Calculated properties

When Hf3B2Te (P63/mmc) is calculated with r2SCAN, the bulk modulus K is 141 GPa.

When Al2Ni3MgLi (I4mm) is calculated with r2SCAN, the bulk modulus K is 58 GPa.

When Zn4Sc3Li (Im-3m) is calculated with r2SCAN, the bulk modulus K is 72 GPa.

We ran r2SCAN on BaSiP2 (C2/c) and found that its bulk modulus K is 58 GPa.

When cementite-type Pd3Si is calculated with PBEsol, the bulk modulus K is 188 GPa.

We ran r2SCAN on B10O9N4 (P-6) and found that its bulk modulus K is 49 GPa.

We ran r2SCAN on In3As5O12 (I-43m) and found that its bulk modulus K is 79 GPa.

When Ni6Ag3Zn2In13 (P3m1) is calculated with r2SCAN, the bulk modulus K is 88 GPa.